rutile-type ZnF2(100) covered by Mo(110)
functional: r2SCAN+rVV10
remark: the interface didn't stay intact; this method failed a lab check: a work of adhesion's change between two substrates
ideal work of separation (W_sep): 1.81 J m⁻²
adhesion work (no more than twice the surface energy of the metal): 1.81 J m⁻²
wetting angle θ: 118 °

P-3m1 Ge2Sb2Te5(0001) on P63/m Si3N4(10-10)
functional: r2SCAN+rVV10
separation work: 0.73 J m⁻²
shortest nearest-neighbor distance across the interface: 2.07 angstrom
dipole potential step across the interface: -0.27 eV

F-43m ZnTe(110) on top of P-4m2 CdZnTe2(100) [zincblende (110)], lattice match 4
functional: r2SCAN+rVV10
separation work: 0.20 J m⁻²
distance between the closest film and substrate atoms: 2.69 angstrom
potential energy step across the interfacial dipole layer: -0.22 eV

Fm-3m AgCl(110) on top of Cmcm CaSO4(001)
functional: r2SCAN+rVV10
separation work: 0.54 J m⁻²
shortest nearest-neighbor distance across the interface: 2.27 angstrom
dipole potential step across the interface: 0.38 eV

Pnma Ca3AsN(110) on P-3m1 La2O3(0001)
functional: r2SCAN+rVV10
separation work: 0.83 J m⁻²
shortest nearest-neighbor distance across the interface: 2.27 angstrom
dipole potential step across the interface: -0.28 eV

P4mm BaTiO3(110) on top of P31c Si3N4(10-10)
functional: r2SCAN+rVV10
separation work: 2.75 J m⁻²
shortest nearest-neighbor distance across the interface: 1.67 angstrom
dipole potential step across the interface: -3.22 eV

Fm-3m BaF2(110) on C2/m AlNbO4(110)
functional: r2SCAN+rVV10
separation work: 1.00 J m⁻²
shortest nearest-neighbor distance across the interface: 1.82 angstrom
dipole potential step across the interface: -2.44 eV

P6_222 NbSi2(0001) on top of Fm-3m GeTe(111)
functional: r2SCAN+rVV10
remark: this method failed a lab check: work of separation
separation work: 1.53 J m⁻²